{"compound": "GaN", "system": "calcium–tin complex (Ca_Ga–Sn_Ga), charge +1, spin 1/2, about C1 symmetry, nucleus: Ga with 4 N at 1.92 to 1.99 Å, 1.99 Å from the atom with the most spin", "method": "HSE06 hybrid DFT", "⁶⁹Ga quadrupole coupling constant [MHz]": 26.8, "asymmetry parameter η": 0.35, "local spin population from Voronoi analysis [electrons]": -0.006, "s contribution to the site's PAW-sphere spin magnetisation [electrons]": -0.005, "net p-electron spin within the atom's projector augmented-wave sphere [electrons]": -0.011, "atomic d spin population ρ_d (PAW sphere) [electrons]": 0.008}